Computed values

At the PBE+D3 level, a substitutional F impurity at the O site (F_O) (site 1 of 2) in Ca2Cu3O6Sr (P2/m, no. 10) (1 in 12) shows a density of electronic states g(E) within roughly 0.4 eV on either side of the Fermi level of 0.182 states/eV per atom.
At the DFT (PBEsol) level, As2Na2Pd (Cmcm, no. 63) (remark: doubtful: it includes the strain energy of another functional's geometry) shows a formation enthalpy of -0.35 eV per atom.
At the PET-OMat-S (machine-learned potential) level, AlInLi2O16W4 (C2, no. 5) shows an arithmetic mean of the Voigt and Reuss shear moduli of 60.92 GPa, a Young's modulus E in the Hill approximation of 156.6 GPa, a max. Γ phonon freq. (computed cell) of 872.9 cm^-1 and a ΔE_mix vs. P2 LiAlW2O8 and P2 LiInW2O8 of 13.96 meV per atom.
According to SevenNet-0 (machine-learned potential), beta-N4Si3(0001) surface (5.9 Å film) has a surface energy per unit area of 2.64 J/m². In experiments on N4Si3 (phase not stated), the mean surface energy is 1.8 J/m² (clean powder).
At the AM05 level, CNa(110) surface (I41/acd, no. 142) (9.5 Å film) shows an electron affinity of 1.15 eV.
At the WC level, Cl3KNa2 (Immm, no. 71) shows a formation enthalpy of -2.02 eV per atom.
At the HSE06@PBE level, a (010) film of InAlN2 (about 12 Å thick (on the ordered crystal's own axes)) shows a computed band-gap energy of 2.11 eV.
According to PBE+D3, BiSbSeTe2 (C2/m, no. 12) (remark: doubtful: it includes the strain energy of another functional's geometry) has a formation enthalpy of -0.25 eV per atom.